r2SCAN on r2SCAN+rVV10 geometries run on a free-standing (100) film of 6 cation layers cut from monoclinic (P21/c) ZrO2, with 4 H2O taken up on each face per 28 Å² cell (remark: not checked against measurements) finished: energy relative to the bulk monoclinic (P21/c) phase and free H2O at 0 K = -246.7 meV per cation
ωB97M-V//ωB97X-D3(BJ) run on gas-phase ion-pair formation e⁻ + GeCl3(OiPr) → GeCl2(OiPr)⁺ + Cl⁻ + e⁻ (remark: not checked against measurements) finished: thermochemical threshold energy at 0 K = 8.12 eV
harmonic transition-state theory on RPBE//rev-vdW-DF2 run on the reaction SiF4* → SiF3* + F* on Ir(211) finished: log10 of the backward rate constant in s⁻¹ (300 °C, per site at unit coverages) = 3.9, log10 of the reaction probability per collision from the gas (300 °C) = -12.7
CCSD(T)//ωB97X-D3(BJ) run on ionizing electron–molecule collision e + Sn(SiH3) → SiH3 + Sn⁺ + 2e in the gas phase (remark: not checked against measurements) finished: thermochemical threshold energy at 0 K = 9.25 eV
LAK ΔSCF on r2SCAN geometries run on MIM capacitor with TiN(001) electrodes, amorphous HfO2 and amorphous SiO2 dielectrics and 1.7 added O per nm², Hf atom (bonded to 6 O at 2.01 to 2.44 Å and 1 N at 2.33 Å; 2.5 Å into the amorphous HfO2 from the electrode's outer plane) in a stack (remark: atoms' shifts narrowly missed their lab check; one small model of the interface; a final state screened by an electron from the metal, up to 1 eV under the poorly screened one; the oxide's binding energies are probably too high) finished: difference of the Hf 4f binding energy from that of gaseous HfF4 (the solid's counted from the Fermi level, and the gas's from the vacuum level) = -8.04 eV
r2SCAN+rVV10 run on bare TiN(100), reaction [C2H6N]* + Ru(chd)(CO)3 → [C2H6N]Ru(chd)(CO)2* + CO (Ru(chd)(CO)3 = tricarbonyl(1,3-cyclohexadiene)ruthenium) at a full inhibitor layer of bis(dimethylamino)dimethylsilane (bound by SiMe2(NMe2)2 → SiC4H12N* + C2H6N*; 1.1 per nm²), less one molecule per cell,, 1.78 nm² cell (remark: not checked against measurements) finished: reaction energy (from the separated reactants to the adsorbed products) = 0.55 eV, reaction energy (from the separated reactants to the separated products) = 0.81 eV
rev-vdW-DF2 run on bilayer InSe (parallel, AbbA BccB → AbbA CaaC sliding), vertical pressure Pz = 0.5 GPa, site labels in bottom-up order, uppercase anions (remark: not checked against measurements; sensitive to the choice of valence shells) finished: energy of a shear domain wall (Frenkel-Kontorova model) = 0.723 eV/nm, energy of a tensile domain wall (Frenkel-Kontorova model) = 1.195 eV/nm, width of a tensile domain wall (Frenkel-Kontorova model) = 4.89 nm
r2SCAN run on regular O atom near the a-SiO2/a-InGaZnO4 interface (model 2), 1.7 Å into the amorphous SiO2 from interface 1, total charge +1, reaction: O-H → H on another O, sought towards the channel's middle (remark: one path at one site in one model; the start is hardly a minimum; not checked against measurements) finished: forward barrier = 0.00 eV, reaction energy (final less initial state) = -1.12 eV
r2SCAN molecular dynamics run on graphite(0001) slab, one impact of a neutral 14 eV Ar atom, 45° off normal, 0 K slab, initial line of flight 1.26 and 0.43 Å from two outermost-layer C atoms (remark: not checked against measurements; one trajectory, not a mean) finished: number of the slab's bonds left broken = 0.00
r2SCAN run on zinc-blende SiGe, substitutional Co impurity at the Si site, atomically ordered alloy, net magnetization 2 μB/cell (q = -1), 3 μB/cell (q = -2) (remark: such barriers missed their lab check, and real ones can be far lower) finished: classical capture barrier from the configuration-coordinate curves (electron capture at charge -1) = 0.04 eV, Marcus capture barrier (electron capture at charge -1) = 0.06 eV, Marcus capture barrier (hole capture at charge -2) = 0.96 eV
r2SCAN run on a-InGaZnO4 cooled at a rate of 3 × 10¹² K/s, In atom (bonded to 6 O; to 5 O without the defect; 3.92 Å from the defect) at an O vacancy (charge +2; the missing O was bonded to 2 Ga and 1 Zn; nearest metals Ga at 1.9 Å, Zn at 1.9 Å, Ga at 2.0 Å, Zn at 3.2 Å and Zn at 3.3 Å) (remark: such values missed their lab check, which had only other elements; a learned potential made the glass) finished: quadrupole coupling C_Q of ¹¹⁵In = 178 MHz, field-gradient asymmetry η = 0.60
scalar-relativistic r2SCAN run on Ge + Sn system (two neutral atoms in free space), best candidate found for the electronic ground state finished: highest occupied orbital energy (1.3 Å apart) = -6.68 eV, highest occupied orbital energy (1.4 Å apart) = -6.45 eV, highest occupied orbital energy (1.5 Å apart) = -6.24 eV, highest occupied orbital energy (1.6 Å apart) = -6.04 eV, highest occupied orbital energy (1.8 Å apart) = -5.68 eV, highest occupied orbital energy (2 Å apart) = -5.31 eV
r2SCAN+rVV10 run on ZrO2:Ca (Pca2₁, 3.12% cation-site substitution, 1.56% of O sites vacant for charge balance), (111) film, εxx = εyy = -3%, single SQS cell (Zr31CaO63) finished: density = 6.102 g/cm³, effective polar phonon frequency = 307 cm-1
ωB97M-V//ωB97X-D3(BJ) run on gaseous SO2Br2, name: dibromodioxosulfur (remark: not checked against measurements) finished: vertical ionization energy = 11.36 eV, adiabatic ionization energy = 11.00 eV, vertical electron affinity = 1.66 eV, adiabatic electron affinity = 3.15 eV, anion vertical detachment energy = 4.41 eV
r2SCAN+rVV10 run on bare Rh(111) surface, reaction SiH4 → SiH3* + H* (dissociative adsorption), surface supercell of 0.99 nm² (remark: other bonds change too; r2SCAN+rVV10's magnetism here may be an artefact) finished: zero-point correction to the reaction energy (from the separated reactants to the product) = -0.10 eV
r2SCAN+rVV10 run on bare (0001) surface of α-Al2O3, Cl atom (bonded to Cl, and to Al of the surface) of intact adsorbed Cl2, surface coverage 0.73 nm⁻² (remark: at best metastable, as a reacted form is lower) finished: bond length Cl-Cl = 2.07 Å, bond length Cl-Al (to the surface) = 2.36 Å, height above the adsorbate-free surface's top heavy atom = 2.2 Å
r2SCAN+rVV10 run on Yb-doped tetragonal (P42/nmc) ZrO2 with Yb on 6.25% of cation sites and compensating vacancies on 1.56% of O sites, unstressed, disorder represented by a single Zr30Yb2O63 quasirandom cell finished: volume per cation site = 33.61 Å³
harmonic transition-state theory on r2SCAN+rVV10//rev-vdW-DF2 run on elementary step *MoO2F2 + *AlH2 → *AlH2F + *MoO2F on the Mo(110) surface (remark: the same calculation in rev-vdW-DF2 missed its lab check on barriers; a lower path, on which other bonds change too, may exist) finished: log10 of the forward rate constant in s⁻¹ (200 °C, per site at unit coverages) = 7.2, log10 of the forward rate constant in s⁻¹ (300 °C, per site at unit coverages) = 8.1, log10 of the forward rate constant in s⁻¹ (400 °C, per site at unit coverages) = 8.7, log10 of the backward rate constant in s⁻¹ (300 °C, per site at unit coverages) = -2.2
r2SCAN+rVV10 run on 4-layer MoS2 with AbA BcB AbA BcB stacking, stacking notation starts at the bottom, capitals mark anions (remark: not checked against measurements) finished: mean electrostatic potential at layer 2's atoms minus layer 1's (from the bottom) = -45.6 mV, electron transfer upward from layer 1 to layer 2 = 1.68 ×10¹² cm⁻², mean electrostatic potential at layer 3's atoms minus layer 2's (from the bottom) = 54.1 mV, electron transfer upward from layer 2 to layer 3 = -1.80 ×10¹² cm⁻², mean electrostatic potential at layer 4's atoms minus layer 3's (from the bottom) = -61.5 mV, electron transfer upward from layer 3 to layer 4 = 1.80 ×10¹² cm⁻²
r2SCAN+rVV10 run on bare W(110) surface, reaction SiH3(NiPr2) → SiH2(NiPr2)* + H* (SiH3(NiPr2) = (diisopropylamino)silane) at a full inhibitor layer of butanethiol (bound by BuSH → C4H9* + S* + ½ H2; 2.7 per nm²), less one molecule per cell,, supercell area of 1.48 nm² (remark: not checked against measurements) finished: reaction energy (from the separated reactants to the adsorbed products) = -3.19 eV
PBEsol run on rutile TiO2 supercell (8 formula units) with 2 Al substituting for Ti and 2 Cl for O, lowest in energy of the arrangements tried, relaxed to σij = 0, Cm space group, indexed on the ideal rutile cell with a ≤ b (remark: not checked against measurements) finished: lattice constant a = 4.832 Å, lattice constant b = 4.832 Å, lattice constant c = 2.947 Å, volume per formula unit = 34.02 Å³, largest deviation of a cell angle from 90° = 8.6 degrees
r2SCAN on r2SCAN+rVV10 geometries run on organosilicate glass (SiCOH) with CH3/Si = 1/3 (Si30C10O55H30 model), one NH3 molecule, at the bottleneck of one simulation cell, centered 1.25 Å from the nearest atom of the unperturbed glass, shortest guest–host contact H···O 2.10 Å (remark: not checked against measurements; the glass is a bond-switching model; a lower path may be missing) finished: barrier to permeation (highest point of the easiest path through the glass, relative to the free gas) = 0.52 eV, barrier to diffusion (highest point of the easiest path through the glass, relative to the lowest site) = 0.77 eV
ωB97M-V/SMD//B3LYP-D4 run on the aqueous cleavage of the Si-O bond of Si(OSi(OH)3)F2-OSi(OH)3 (a cluster model of SiO2) by H3PO4, 3 further explicit waters, etchant at 1 mol/L, associative path (remark: this method missed its lab check) finished: Gibbs energy barrier at 25 °C (largest rise from the reactants or any minimum reached first) = 51.4 kJ/mol, log10 of the Eyring rate per bond in s⁻¹ (25 °C, 1 mol/L of etchant) = 3.8, log10 of the second-order Eyring rate constant per bond in L mol⁻¹ s⁻¹ (25 °C, dilute limit) = 3.8
rev-vdW-DF2 run on (CH3)3CN adlayer on the Al-terminated Al3Ta(110) surface, A = 1.86 nm² (remark: not checked against measurements; lies above a mixture of thinner and denser layers in rev-vdW-DF2) finished: mean formation energy per adsorbate (3.8 per nm², against CH4(g), NH3(g) and H2(g)) = 2.13 eV